Calculated properties

Ca2Nb2O7 in Fd-3m, Fe substitutional on Nb (FeNb), 1 in 8 / GAM (remark: doubtful: it includes the strain energy of another functional's geometry) / substitution energy 6.84 eV
GaInLi2S4 in I-4, Pb substitutional on Ga (PbGa), 1 in 4 / r2SCAN (remark: doubtful) / calculated largest eigenvalue gap in the neighborhood of the Fermi level 1.308 eV
AlIn2Sb3 in Imm2, (010) face, 13.6 Å film / HSE06@PBE / VBM depth below vacuum 4.85 eV
MgCd2Hf3N6 in P31m / HSE06 / ΔEf -1.03 eV/atom
Ag5La2LiY4 in I4/mmm / BEEF-vdW / density of electronic states g(E) within roughly 0.4 eV on either side of the Fermi level 1.050 states/eV per atom / enthalpy of mixing ΔH_mix from the P4/mmm end members LaY2Ag3 and LaY2Li3 -7.692 meV/atom
O2Sn in Fd-3m / PBEsol / calculated E_gap 1.95 eV [experimental value: O2Sn (P42/mnm): band gap 3.5 eV (n-type electrode)]
I6LuSb in C2, 2D sheet, 1 layer / r2SCAN+D4 / CBM depth below vacuum 3.46 eV
Pd5PtSc2Si in Cm / SevenNet-l3i5 (machine-learned potential) / GH 25.12 GPa / Young's modulus (Voigt–Reuss–Hill average) 70.94 GPa / highest zone-center phonon frequency of the computed cell 417.8 cm⁻¹ / Hill-averaged Poisson ratio 0.412 / longitudinal wave speed cL in a polycrystal 4.252 km/s / transverse wave speed cT in a polycrystalline solid 1.647 km/s
Br5ClHfRb2 in I4mm, neutral Br on the Cl site (BrCl), 36-atom cell / r2SCAN / calculated largest eigenvalue gap in the neighborhood of the Fermi level 3.597 eV / calculated E_gap (HOMO-LUMO) 3.597 eV
MoNi2W5 in P-4m2 / PBEsol / average volume per atom 14.4 A^3/atom
MnSSe3Y2 in R-3m / HSE06 / highest spin moment of any atom 4.475 Bohr magnetons
As5BiSb2Se4Te8 in Pm / LAK (remark: doubtful: it includes the strain energy of another functional's geometry) / enthalpy of mixing ΔH_mix from the R3m end members Bi3SbSe2Te4 and As3SbSe2Te4 -0.285 meV/atom